1. Sr-doped ferroelectric HfO2 (Pca21, 6.25% cation substitution, 3.12% of O sites vacant for charge compensation) with dopants filling adjacent (001) cation planes one after another, fully relaxed Hf30Sr2O62 supercell: DFT-HSE06 (remark: not checked against measurements) lattice constant a 5.253 Å, lattice constant b 5.059 Å, c 5.112 Å
2. wurtzite AlN with Ga on 83.3% of the cation sites, stress-free, one quasi-random Ga40Al8N48 cell: r2SCAN+rVV10 lattice constant a 3.164 Å, c 5.145 Å
3. wurtzite AlN with Ca on 2.08% of the cation sites and O on 2.08% of the anion sites, zero pressure, one Al47CaN47O SQS: r2SCAN+rVV10 (remark: not checked against measurements) lattice constant a 3.117 Å, c 4.981 Å
4. Tl11Cd2Cs5 (#38), b > c > a: DFT-r2SCAN a 5.701 Å, lattice parameter b 18.348 Å, lattice constant c 13.460 Å
5. polar Pca2₁ HfO2 containing Sc on 12.5% of cation sites together with compensating O-site vacancies on 3.12% of O sites, zero pressure, one Hf28Sc4O62 SQS: DFT-HSE06 (remark: not checked against measurements) lattice constant a 5.219 Å, lattice constant b 5.044 Å, c 5.071 Å
6. polar orthorhombic (Pca21) Hf0.5Zr0.5O2 with Pb on 9.38% of the cation sites and compensating vacancies on 4.69% of the O sites, stress-free, one quasi-random Zr15Hf14Pb3O61 cell: DFT-r2SCAN (remark: not checked against measurements) lattice constant a 5.319 Å, lattice constant b 5.051 Å, c 5.145 Å
7. lutetium-doped Al0.83Sc0.17N, rocksalt phase, doping level 12.5% of cation sites, zero pressure, one Al34Sc8Lu6N48 SQS: r2SCAN+rVV10 (remark: not checked against measurements) lattice constant a 4.236 Å
8. L12 Ir3Ti: DFT-r2SCAN a 3.851 Å [experiment: a = 3.845 Å (AuCu3 type)]
9. zinc blende Al0.83Sc0.17N doped with 4.17% Y on the cation sites, zero pressure, one Al38Sc8Y2N48 SQS: DFT-r2SCAN (remark: not checked against measurements) lattice constant a 4.491 Å
10. polar Pca2₁ ZrO2 containing Gd on 6.25% of cation sites together with compensating O-site vacancies on 1.56% of O sites, zero pressure, one Zr30Gd2O63 SQS: DFT-r2SCAN (remark: not checked against measurements) lattice constant a 5.292 Å, lattice constant b 5.099 Å, c 5.137 Å
11. wurtzite Al0.75Sc0.25N doped with 4.17% Lu on the cation sites, zero pressure, one Al34Sc12Lu2N48 SQS: DFT-PBEsol (remark: not checked against measurements) lattice constant a 3.251 Å, c 5.006 Å
12. Pca2₁ Hf0.5Zr0.5O2 with 6.25% Sn on the cation sites, (001) film, -2% epitaxial strain, one Hf15Zr15Sn2O64 SQS supercell: DFT-PBEsol (remark: not checked against measurements) lattice constant a 5.143 Å, lattice constant b 4.932 Å, c 5.127 Å
13. oxygen-deficient Al-doped rutile TiO2 (2 Ti-site Al and 1 O vacancy in 8 f.u.), (110) film, biaxial strain ε = -1%, minimum-energy configuration among those sampled, Cm space group, ideal rutile coordinates with a ≤ b: DFT (LDA) (remark: not checked against measurements) a 4.498 Å, lattice parameter b 4.498 Å, lattice constant c 2.898 Å, volume per formula unit 29.29 Å3, largest departure of a unit-cell angle from 90° 2.7 degrees
14. zinc-blende GaN doped with 18.8% Zn on the cation sublattice and compensated by 6.25% vacancies on the N sublattice, zero pressure, one Ga39Zn9N45 SQS: DFT-r2SCAN (remark: not checked against measurements) lattice constant a 4.545 Å